DFT results

Formula  Symmetry  System  Functional  Remark  Result
HfTaSb₂  #4  -  DFT-LDA  -  DOS near EF (about ±0.4 eV) 0.491 states/eV per atom
ordered SnSi₀.₅Ge₀.₅Te₃  #157  -  r2SCAN+rVV10  -  DOS near EF (about ±0.4 eV) 0.328 states/eV per atom; mixing energy relative to SnSiTe₃ and SnGeTe₃ in the P3̄1m structure 0.701 meV/atom
Sc₃Se₂  #62  -  GGA-PBEsol  -  DOS near EF (about ±0.4 eV) 0.652 states/eV per atom
MoAl₅  #182  Ir dopant on an Al site (IrAl) (site 2 of 3), 1 in 40  GGA-PBEsol  -  DOS near EF (about ±0.4 eV) 0.290 states/eV per atom
Hf₅TiN₆  #187  Zr dopant on a Ti site (ZrTi), 1 in 4  HSE  -  DOS near EF (about ±0.4 eV) 0.186 states/eV per atom
Cu3Au-type Pt₃In  -  Sb dopant on a Pt site (SbPt), 1 in 24  HSE  -  DOS near EF (about ±0.4 eV) 0.360 states/eV per atom
Sc₄AsS₃  #139  neutral vacant Sc site (VSc) (next to 1 As and 5 S), 32-atom cell  optB88-vdW  -  DOS near EF (about ±0.4 eV) 0.443 states/eV per atom
TaFe₂Sn  #225  neutral antisite Sn on the Ta sublattice (SnTa), 32-atom cell  MS1  not the ground state; doubtful: the cells may be in different spin or electronic states, so their differences needn't come from the stated change  DOS near EF (about ±0.4 eV) 0.727 states/eV per atom; spin polarization ratio near the Fermi energy -24.08 %; total spin moment ms of the cell 21.22 Bohr magnetons; maximum spin magnetic moment on a single atom 1.800 Bohr magnetons
Ba₂AuTe₂F₂  #115  Br dopant on a Te site (BrTe), 1 in 8  optB88-vdW  -  DOS near EF (about ±0.4 eV) 0.369 states/eV per atom
La₂Ir₂Cu  #12  Hf dopant on a La site (HfLa), 1 in 12  vdW-DF2  -  DOS near EF (about ±0.4 eV) 0.622 states/eV per atom
YPd4Al3  R-3m  neutral Pd-on-Y antisite, 32-atom cell  GGA-PBEsol  -  DOS near EF (about ±0.4 eV) 0.385 states/eV per atom
W₂Mo₅CrN₈  #156  P dopant on a N site (PN) (site 2 of 8), 12.5% P  GGA-PBEsol  -  DOS near EF (about ±0.4 eV) 0.467 states/eV per atom